DFT-r2SCAN predicts that Cu5In3 in Pm has a magnetization M of 0.00 μB per atom. DFT-r2SCAN predicts that ScIn3O6 in R-3 has a magnetization M of 0.00 μB per atom.